scalar-relativistic r²SCAN predicts that an isolated pair of neutral Br and Hf atoms (lowest electronic state found, spin-unrestricted) has a ⟨S²⟩ value at R = 1.4 Å of 0.76, a ⟨S²⟩ value at R = 1.5 Å of 0.76, a ⟨S²⟩ value at R = 1.6 Å of 0.76, a ⟨S²⟩ value at R = 1.8 Å of 0.78, a ⟨S²⟩ value at R = 2 Å of 0.82 and a ⟨S²⟩ value at R = 2.2 Å of 0.88.
scalar-relativistic r²SCAN gives an isolated pair of neutral Si atoms (lowest electronic state found, spin-unrestricted) a ⟨S²⟩ value at R = 0.125 Å of 1.00, a ⟨S²⟩ value at R = 0.15 Å of 2.00, a ⟨S²⟩ value at R = 0.2 Å of 2.01, a ⟨S²⟩ value at R = 0.25 Å of 2.01, a ⟨S²⟩ value at R = 0.3 Å of 2.31 and a ⟨S²⟩ value at R = 0.35 Å of 2.74.
scalar-relativistic r²SCAN gives an isolated pair of neutral N atoms (lowest electronic state found, spin-unrestricted) a ⟨S²⟩ value at R = 0.6 Å of 0.00, a ⟨S²⟩ value at R = 0.7 Å of 0.00, a ⟨S²⟩ value at R = 0.8 Å of 0.00, a ⟨S²⟩ value at R = 0.9 Å of 0.00 and a ⟨S²⟩ value at R = 1 Å of 0.00.
scalar-relativistic r²SCAN gives an isolated pair of neutral Kr and Rh atoms (lowest electronic state found, spin-unrestricted) a ⟨S²⟩ value at R = 0.7 Å of 0.75, a ⟨S²⟩ value at R = 0.8 Å of 0.75, a ⟨S²⟩ value at R = 0.9 Å of 0.75, a ⟨S²⟩ value at R = 1 Å of 0.75, a ⟨S²⟩ value at R = 1.1 Å of 0.76 and a ⟨S²⟩ value at R = 1.2 Å of 0.75.
scalar-relativistic r²SCAN predicts that an isolated pair of neutral F and Br atoms (lowest electronic state found, spin-unrestricted) has a ⟨S²⟩ value at R = 0.45 Å of 0.50, a ⟨S²⟩ value at R = 0.5 Å of 2.00, a ⟨S²⟩ value at R = 0.6 Å of 0.00, a ⟨S²⟩ value at R = 0.7 Å of 0.00, a ⟨S²⟩ value at R = 0.8 Å of 0.00 and a ⟨S²⟩ value at R = 0.9 Å of 0.00.
scalar-relativistic r²SCAN predicts that an isolated neutral K–Sr atom pair (lowest electronic state found, spin-unrestricted) has a ⟨S²⟩ value at R = 0.6 Å of 0.75, a ⟨S²⟩ value at R = 0.7 Å of 0.75, a ⟨S²⟩ value at R = 0.8 Å of 0.76, a ⟨S²⟩ value at R = 0.9 Å of 1.08, a ⟨S²⟩ value at R = 1 Å of 8.75 and a ⟨S²⟩ value at R = 1.1 Å of 3.79.
scalar-relativistic r²SCAN gives an isolated neutral Y–Bi atom pair (lowest electronic state found, spin-unrestricted) a ⟨S²⟩ value at R = 0.8 Å of 2.00, a ⟨S²⟩ value at R = 0.9 Å of 2.00, a ⟨S²⟩ value at R = 1 Å of 2.00, a ⟨S²⟩ value at R = 1.1 Å of 2.01, a ⟨S²⟩ value at R = 1.2 Å of 2.01 and a ⟨S²⟩ value at R = 1.3 Å of 2.01.
scalar-relativistic r²SCAN predicts that an isolated pair of neutral He and Ga atoms (lowest electronic state found, spin-unrestricted) has a ⟨S²⟩ value at R = 0.7 Å of 0.76, a ⟨S²⟩ value at R = 0.8 Å of 0.76, a ⟨S²⟩ value at R = 0.9 Å of 0.76, a ⟨S²⟩ value at R = 1 Å of 0.76, a ⟨S²⟩ value at R = 1.1 Å of 0.76 and a ⟨S²⟩ value at R = 1.2 Å of 0.76.
scalar-relativistic r²SCAN predicts that an isolated neutral He–Cr atom pair (lowest electronic state found, spin-unrestricted) has a ⟨S²⟩ value at R = 2 Å of 12, a ⟨S²⟩ value at R = 2.2 Å of 12, a ⟨S²⟩ value at R = 2.4 Å of 12, a ⟨S²⟩ value at R = 2.6 Å of 12 and a ⟨S²⟩ value at R = 2.8 Å of 12.
scalar-relativistic r²SCAN gives an isolated pair of neutral Cl and Ni atoms (lowest electronic state found, spin-unrestricted) a ⟨S²⟩ value at R = 1.8 Å of 0.79.
scalar-relativistic r²SCAN gives an isolated neutral Ni–Br atom pair (lowest electronic state found, spin-unrestricted) a ⟨S²⟩ value at R = 1.2 Å of 0.75, a ⟨S²⟩ value at R = 1.3 Å of 0.75, a ⟨S²⟩ value at R = 1.4 Å of 0.76, a ⟨S²⟩ value at R = 1.5 Å of 0.76, a ⟨S²⟩ value at R = 1.6 Å of 0.76 and a ⟨S²⟩ value at R = 1.8 Å of 0.77.
scalar-relativistic r²SCAN predicts that an isolated neutral Mn–Os atom pair (lowest electronic state found, spin-unrestricted) has a ⟨S²⟩ value at R = 1.3 Å of 3.77, a ⟨S²⟩ value at R = 1.4 Å of 3.77, a ⟨S²⟩ value at R = 1.5 Å of 3.79, a ⟨S²⟩ value at R = 1.6 Å of 3.81, a ⟨S²⟩ value at R = 1.8 Å of 3.94 and a ⟨S²⟩ value at R = 2 Å of 5.49.
scalar-relativistic r²SCAN predicts that an isolated system of two neutral mercury atoms (lowest electronic state found, spin-unrestricted) has a ⟨S²⟩ value at R = 0.45 Å of 2.01, a ⟨S²⟩ value at R = 0.5 Å of 1.00, a ⟨S²⟩ value at R = 0.6 Å of 2.01, a ⟨S²⟩ value at R = 0.7 Å of 2.01, a ⟨S²⟩ value at R = 0.8 Å of 2.01 and a ⟨S²⟩ value at R = 0.9 Å of 2.01.
scalar-relativistic r²SCAN gives an isolated neutral Li–Nb atom pair (lowest electronic state found, spin-unrestricted) a ⟨S²⟩ value at R = 0.8 Å of 0.00, a ⟨S²⟩ value at R = 0.9 Å of 0.00, a ⟨S²⟩ value at R = 1 Å of 0.00, a ⟨S²⟩ value at R = 1.1 Å of 0.00, a ⟨S²⟩ value at R = 1.2 Å of 0.00 and a ⟨S²⟩ value at R = 1.3 Å of 2.01.
scalar-relativistic r²SCAN predicts that an isolated pair of neutral P and Hg atoms (lowest electronic state found, spin-unrestricted) has a ⟨S²⟩ value at R = 1.2 Å of 0.76, a ⟨S²⟩ value at R = 1.3 Å of 0.76, a ⟨S²⟩ value at R = 1.4 Å of 0.76, a ⟨S²⟩ value at R = 1.5 Å of 0.76, a ⟨S²⟩ value at R = 1.6 Å of 0.76 and a ⟨S²⟩ value at R = 1.8 Å of 0.76.
scalar-relativistic r²SCAN gives an isolated neutral Ne–Ba atom pair (lowest electronic state found, spin-unrestricted) a ⟨S²⟩ value at R = 3.25 Å of 0.00 and a ⟨S²⟩ value at R = 3.5 Å of 0.00.
scalar-relativistic r²SCAN gives an isolated neutral K–Y atom pair (lowest electronic state found, spin-unrestricted) a ⟨S²⟩ value at R = 0.6 Å of 2.00, a ⟨S²⟩ value at R = 0.7 Å of 2.00, a ⟨S²⟩ value at R = 0.8 Å of 2.01, a ⟨S²⟩ value at R = 0.9 Å of 2.01, a ⟨S²⟩ value at R = 1 Å of 2.00 and a ⟨S²⟩ value at R = 1.1 Å of 6.01.
scalar-relativistic r²SCAN predicts that an isolated neutral Zn–W atom pair (lowest electronic state found, spin-unrestricted) has a ⟨S²⟩ value at R = 0.35 Å of 0.00, a ⟨S²⟩ value at R = 0.4 Å of 0.00, a ⟨S²⟩ value at R = 0.45 Å of 0.00, a ⟨S²⟩ value at R = 0.5 Å of 0.00, a ⟨S²⟩ value at R = 0.6 Å of 2.05 and a ⟨S²⟩ value at R = 0.7 Å of 2.02.
scalar-relativistic r²SCAN predicts that an isolated pair of neutral B and Sn atoms (lowest electronic state found, spin-unrestricted) has a ⟨S²⟩ value at R = 0.4 Å of 0.75, a ⟨S²⟩ value at R = 0.45 Å of 0.75, a ⟨S²⟩ value at R = 0.5 Å of 0.76, a ⟨S²⟩ value at R = 0.6 Å of 0.76, a ⟨S²⟩ value at R = 0.7 Å of 0.76 and a ⟨S²⟩ value at R = 0.8 Å of 0.76.
scalar-relativistic r²SCAN predicts that an isolated neutral Os–Au atom pair (lowest electronic state found, spin-unrestricted) has a ⟨S²⟩ value at R = 1 Å of 3.76, a ⟨S²⟩ value at R = 1.1 Å of 3.76, a ⟨S²⟩ value at R = 1.2 Å of 3.76, a ⟨S²⟩ value at R = 1.3 Å of 0.76, a ⟨S²⟩ value at R = 1.4 Å of 0.76 and a ⟨S²⟩ value at R = 1.5 Å of 3.76.
scalar-relativistic r²SCAN gives an isolated pair of neutral Co and Ru atoms (lowest electronic state found, spin-unrestricted) a ⟨S²⟩ value at R = 0.3 Å of 0.75, a ⟨S²⟩ value at R = 0.35 Å of 3.75, a ⟨S²⟩ value at R = 0.4 Å of 3.75, a ⟨S²⟩ value at R = 0.45 Å of 3.76, a ⟨S²⟩ value at R = 0.5 Å of 3.76 and a ⟨S²⟩ value at R = 0.6 Å of 3.79.
scalar-relativistic r²SCAN predicts that an isolated pair of neutral Mo and Pb atoms (lowest electronic state found, spin-unrestricted) has a ⟨S²⟩ value at R = 0.9 Å of 0.00, a ⟨S²⟩ value at R = 1 Å of 0.00, a ⟨S²⟩ value at R = 1.1 Å of 0.00, a ⟨S²⟩ value at R = 1.2 Å of 0.00, a ⟨S²⟩ value at R = 1.3 Å of 0.00 and a ⟨S²⟩ value at R = 1.4 Å of 2.03.
scalar-relativistic r²SCAN gives an isolated neutral Ca–Cd atom pair (lowest electronic state found, spin-unrestricted) a ⟨S²⟩ value at R = 0.25 Å of 0.00, a ⟨S²⟩ value at R = 0.3 Å of 0.00, a ⟨S²⟩ value at R = 0.35 Å of 0.00, a ⟨S²⟩ value at R = 0.4 Å of 0.00, a ⟨S²⟩ value at R = 0.45 Å of 0.00 and a ⟨S²⟩ value at R = 0.5 Å of 6.01.
scalar-relativistic r²SCAN gives an isolated neutral Cl–Ir atom pair (lowest electronic state found, spin-unrestricted) a ⟨S²⟩ value at R = 0.7 Å of 0.00, a ⟨S²⟩ value at R = 0.8 Å of 0.00, a ⟨S²⟩ value at R = 0.9 Å of 2.01, a ⟨S²⟩ value at R = 1 Å of 2.01, a ⟨S²⟩ value at R = 1.1 Å of 2.01 and a ⟨S²⟩ value at R = 1.2 Å of 2.01.